Simulation summary

Ba2B2O5 (No. 2) by r2SCAN → E_f -3.0 eV per atom